[r²SCAN+D3(BJ)] triclinic C9H3BCl4F2N2 (space group P-1, no. 2), external pressure of 3 GPa: electron effective mass m* = 2.22 mₑ
[LDA] tetragonal AgAlSiTe4 (space group I-4, no. 82), +0.8% strain applied along the [001] axis: electron effective mass m* = 0.49 mₑ
[PBEsol] beta-magnesium pyrovanadate, +1.5% equibiaxial strain in (001) (remark: doubtful): electron effective mass m* = 4.98 mₑ
[r²SCAN+D3(BJ)] triclinic C2F6Hg2O6S2 (space group P-1, no. 2), external pressure of 3 GPa (remark: doubtful): electron effective mass m* = 5.54 mₑ
[PBEsol] Ba3CaPb2O8 (space group P-3m1): electron effective mass m* = 0.40 mₑ
[r²SCAN+rVV10] monoclinic Al7N2P2As3 (space group Cm, no. 8) (remark: doubtful): electron effective mass m* = 0.31 mₑ
[r²SCAN+rVV10] HP1-SiS2 (space group P21/c), +3.6% shear strain between [010] and [100]: electron effective mass m* = 0.65 mₑ
[rMS-RPBEl] BaPb2Te3 (space group P-3m1), +1% biaxial strain in the (0001) plane: electron effective mass m* = 0.20 mₑ
[HLE16] Rb2K2Zn2SnSi (space group Amm2): electron effective mass m* = 1.06 mₑ
[r²SCAN+D3(BJ)] monoclinic Al2SeS (space group P2_1/m, no. 11) (remark: doubtful): electron effective mass m* = 0.45 mₑ
[PBEsol] monoclinic PbZrTi2O7 (space group P2_1/m, no. 11): electron effective mass m* = 3.59 mₑ
[r2SCAN] MgLi2SiSe4 (space group I-42m) (remark: doubtful): electron effective mass m* = 0.28 mₑ